First-principles data

formula, space group, system, functional, result
β-ThSi2, -, "(10-10)-oriented surface, slab: large", RPBE, adsorption energy of H by RPBE 0.04 eV
cubic CoMn3Si, #198, (221)-oriented surface, RPBE, adsorption energy of H by RPBE -0.65 eV; adsorption energy of N by RPBE -1.72 eV; adsorption energy of H less that of N by RPBE 1.078 eV
monoclinic Pd7Mn3, #12, (510)-oriented surface, RPBE, adsorption energy of H by RPBE -0.33 eV
Sc3AsTe2, C2/m, -, RPBE, adsorption energy of H by RPBE 0.19 eV; adsorption energy of OH by RPBE -1.26 eV; adsorption energy of H less that of OH by RPBE 1.45 eV
gamma-Ti3O5, C2/c, "(10-1) surface, slab: large", RPBE, adsorption energy of H by RPBE -0.69 eV
cubic MoNb3, #225, (110)-oriented surface, RPBE, adsorption energy of H by RPBE -0.78 eV; adsorption energy of OH by RPBE -1.42 eV; adsorption energy of H less that of OH by RPBE 0.64 eV
hexagonal Ni5GeSi, #185, "(0001)-oriented surface, slab: large", RPBE, adsorption energy of H by RPBE -0.51 eV; adsorption energy of S by RPBE -2.069 eV; adsorption energy of H less that of S by RPBE 1.56 eV
orthorhombic PdZrGe, #62, (210)-oriented surface, RPBE, adsorption energy of H by RPBE -0.36 eV